First-principles data

We ran GGA-PBEsol on monoclinic Mg4Zn4Te7Se [Pm] (remark: doubtful: it includes the strain energy of another functional's geometry) and found that its energy of mixing ΔE_mix (reference states: MgZnSe2 and MgZnTe2, both in space group P3m1) is 24.36 meV atom⁻¹.